ilmenite-type sodium niobate in R-3, under uniaxial strain of +2% in the [11-20] direction | PET-OMat-S (machine-learned potential) | energy relative to the unstrained cell 2.209 meV/atom | uniaxial stress, positive in tension 2.632 GPa